DFT results

compound & system & functional & remark & transition-state energy (relative to the separated reactants) [eV] & activation barrier (from the adsorbed state) [eV] \\
\hline
amorphous SiO2 with 4.1 OH per nm² & reaction O-[C5H13O2Si]* + HfCp2Me2 → O-Hf(C5H5)2Me* + [C5H13O2Si]Me (HfCp2Me2 = bis(cyclopentadienyl)dimethylhafnium) at a full inhibitor layer of trimethoxy(propyl)silane (bound by Si(nPr)(OMe)3 + H* → SiC5H13O2* + CH4O; 2.8 per nm²), less one molecule per cell,, 1.45 nm² cell & r2SCAN+rVV10 & not checked against measurements; a higher saddle may lie on the way; from a constrained structure, not a true saddle; one patch of a glass that a learned potential made; the slab has a lower form & 1.52 & 2.29 \\